Computed values

Calculations on HgCo(CO3)2 (space group R-3) with r2SCAN+U yield a field gradient Vzz (O) of -11.8 ×10²¹ V/m², a field gradient's asymmetry (O) of 0.98, a quadrupole coupling size (O) of 7.30 MHz and a highest NQR line (O) of 1.94 MHz.

Calculations on SrCaAu2 (space group P4/mmm) with r2SCAN meta-GGA yield a field gradient Vzz (Sr) of -2.06 ×10²¹ V/m², a field gradient's asymmetry (Sr) of 0.00, a quadrupole coupling size (Sr) of 15.2 MHz, a highest NQR line (Sr) of 2.53 MHz, a field gradient Vzz (Ca) of 1.28 ×10²¹ V/m² and a field gradient's asymmetry (Ca) of 0.00.

With r2SCAN meta-GGA, we obtain for Co4MnS8 (space group C2/m) a field gradient Vzz (Mn) of -1.87 ×10²¹ V/m², a field gradient's asymmetry (Mn) of 0.31, a quadrupole coupling size (Mn) of 14.9 MHz and a highest NQR line (Mn) of 4.40 MHz.

Calculations on TlMnGe$_{2}$Br$_{8}$ (space group P-1) with r2SCAN+U+rVV10 yield a field gradient Vzz (Ge) of -12.4 ×10²¹ V/m², a field gradient's asymmetry (Ge) of 0.37, a quadrupole coupling size (Ge) of 58.7 MHz and a highest NQR line (Ge) of 9.67 MHz.

Calculations on MgZn$_{10}$Ga$_{2}$ (space group Fmmm) with r2SCAN meta-GGA yield a field gradient Vzz (Mg) of -0.48 ×10²¹ V/m², a field gradient's asymmetry (Mg) of 0.19, a quadrupole coupling size (Mg) of 2.29 MHz, a highest NQR line (Mg) of 0.681 MHz, a field gradient Vzz (Ga) of 2.28 ×10²¹ V/m² and a field gradient's asymmetry (Ga) of 0.31.

With r2SCAN meta-GGA, we obtain for ordered Hf$_{0.5}$Ti$_{0.5}$Ni (space group R-3m) a field gradient Vzz (Hf) of -24.4 ×10²¹ V/m², a field gradient's asymmetry (Hf) of 0.00, a quadrupole coupling size (Hf) of 1990 MHz, a highest NQR line (Hf) of 426 MHz, a field gradient Vzz (Ti) of 7.56 ×10²¹ V/m² and a field gradient's asymmetry (Ti) of 0.00.

With r2SCAN+rVV10, we obtain for Ba2NiCu (space group R3m) a field gradient Vzz (Ni) of 4.21 ×10²¹ V/m², a field gradient's asymmetry (Ni) of 0.00, a quadrupole coupling size (Ni) of 16.5 MHz, a highest NQR line (Ni) of 8.25 MHz, a field gradient Vzz (Cu) of 5.86 ×10²¹ V/m² and a field gradient's asymmetry (Cu) of 0.00.

Calculations on Ag$_{2}$SnF$_{7}$ (space group C2/c) with r2SCAN meta-GGA yield a field gradient Vzz (Ag) of 8.55 ×10²¹ V/m², a field gradient's asymmetry (Ag) of 0.53, a field gradient Vzz (Sn) of -7.48 ×10²¹ V/m² and a field gradient's asymmetry (Sn) of 0.40.

With r2SCAN+rVV10, we obtain for AgTe (space group C2/m) a field gradient Vzz (Ag) of 4.32 ×10²¹ V/m², a field gradient's asymmetry (Ag) of 0.81, a field gradient Vzz (Te) of 38.4 ×10²¹ V/m² and a field gradient's asymmetry (Te) of 0.24.

With r2SCAN meta-GGA, we obtain for CaYCuSi$_{3}$ (space group Fmmm) a field gradient Vzz (Cu) of 3.18 ×10²¹ V/m², a field gradient's asymmetry (Cu) of 0.13, a quadrupole coupling size (Cu) of 16.9 MHz and a highest NQR line (Cu) of 8.49 MHz.

With r2SCAN meta-GGA, we obtain for YZr2Pb (space group Cmcm) a field gradient Vzz (Y) of -2.70 ×10²¹ V/m², a field gradient's asymmetry (Y) of 0.02, a field gradient Vzz (Pb) of -1.19 ×10²¹ V/m² and a field gradient's asymmetry (Pb) of 0.79.

Calculations on Li$_{2}$NiP$_{2}$S$_{6}$ (space group P312) with r2SCAN meta-GGA yield a field gradient Vzz (Ni) of 0.69 ×10²¹ V/m², a field gradient's asymmetry (Ni) of 0.00, a quadrupole coupling size (Ni) of 2.69 MHz, a highest NQR line (Ni) of 1.35 MHz, a field gradient Vzz (P) of -0.87 ×10²¹ V/m² and a field gradient's asymmetry (P) of 0.00.

With r2SCAN meta-GGA, we obtain for Ba$_{2}$AlH$_{7}$ (space group C2/c) a field gradient Vzz (Al) of 0.62 ×10²¹ V/m², a field gradient's asymmetry (Al) of 0.31, a quadrupole coupling size (Al) of 2.19 MHz and a highest NQR line (Al) of 0.646 MHz.

With r2SCAN meta-GGA, we obtain for YScS$_{2}$ (space group R-3m) a field gradient Vzz (S) of -0.03 ×10²¹ V/m².

With r2SCAN+rVV10, we obtain for C$_{18}$H$_{17}$BrOTi (space group P-1) a field gradient Vzz (Ti) of -5.07 ×10²¹ V/m², a field gradient's asymmetry (Ti) of 0.43, a quadrupole coupling size (Ti) of 30.3 MHz, a highest NQR line (Ti) of 6.36 MHz, a field gradient Vzz (O) of -6.92 ×10²¹ V/m² and a field gradient's asymmetry (O) of 0.11.

Calculations on CaCu5-type SrCu$_{5}$ with r2SCAN meta-GGA yield a field gradient Vzz (Sr) of 6.89 ×10²¹ V/m², a field gradient's asymmetry (Sr) of 0.00, a quadrupole coupling size (Sr) of 50.8 MHz and a highest NQR line (Sr) of 8.47 MHz.